Simulation summary

r2SCAN+U run on CrWO4 (P21/c) finished: hole mass along an axis tilted 10° from [101] = 0.78 m_e, hole mass along an axis tilted 9° from [10−1] = 3.0 m_e, mh* along b = 4.4 m_e
r2SCAN+U run on K2FeO3 (C2/c, No. 15) finished: hole effective mass along the c axis = 2.0 m_e, mh* along b = 4.5 m_e
r2SCAN+rVV10 run on Sr6Se5 (C2/m, No. 12) finished: hole mass along an axis tilted 9° from [101] = 2.1 m_e, hole mass along an axis tilted 9° from [10−1] = 5.3 m_e, mh* along b = 6.4 m_e
r2SCAN+U run on AcWO4 (C2/c, No. 15) finished: hole effective mass mh* at 2° from [100] = 2.7 m_e, mh* (2° from c*) = 35 m_e
r2SCAN+rVV10 run on As2Te2S (R-3m, No. 166) finished: ab-plane hole mass = 0.36 m_e, hole effective mass along the c axis = 0.39 m_e
r2SCAN meta-GGA run on Na3OsO5 (P3121, No. 152) finished: ab-plane hole mass = 32 m_e
r2SCAN meta-GGA run on GaTc3O12 (R3c, No. 161) finished: ab-plane hole mass = 12 m_e, hole effective mass along the c axis = 22 m_e
r2SCAN meta-GGA run on GdOCl (P4/nmm, No. 129) finished: ab-plane hole mass = 1.6 m_e, hole effective mass along the c axis = 8.4 m_e
r2SCAN+rVV10 run on CsTl2ZnCl5 (I4/mcm, No. 140) finished: ab-plane hole mass = 0.94 m_e, hole effective mass along the c axis = 12 m_e
r2SCAN+rVV10 run on C16H18ClN3O (P-1, No. 2) finished: hole effective mass mh* at 2° from [100] = 1.6 m_e, hole effective mass mh* at 2° from [010] = 15 m_e
r2SCAN meta-GGA run on Er2B2O5Cl2 (Pbam, No. 55) finished: mh* along b = 9.0 m_e, hole effective mass along the c axis = 26 m_e
r2SCAN meta-GGA run on ZnHfN2 (I41/amd) finished: ab-plane hole mass = 0.45 m_e, hole effective mass along the c axis = 1.6 m_e
r2SCAN meta-GGA run on AgAl2O(BO3)2 (C2, No. 5) finished: mh* (4° from c*) = 2.7 m_e, mh* along b = 6.2 m_e, hole effective mass mh* at 4° from [100] = 6.3 m_e
r2SCAN meta-GGA run on Li2SrRu2O7 (I4/mmm, No. 139) finished: ab-plane hole mass = 1.2 m_e, hole effective mass along the c axis = 16 m_e
r2SCAN+rVV10 run on TlYSe2 (R-3m, No. 166) finished: ab-plane hole mass = 0.44 m_e, hole effective mass along the c axis = 0.17 m_e
r2SCAN+rVV10 run on KPb2BiCl8 (P2/m, No. 10) finished: mh at 2° to [001] = 0.88 m_e, mh* along b = 1.0 m_e, hole effective mass at 2° from the normal to the bc plane = 1.2 m_e